First-principles data

[PBEsol] Sc₁₀HfZrAg₈ (I4/mmm, no. 139): cell volume per atom = 19.9 Å^3/atom